When the cesium rubidium tin bromide CsRbSn$_{2}$Br$_{6}$ (P4/mmm, #123) is calculated with DFT (PBE), the effective mass of electrons is 0.14 m_e.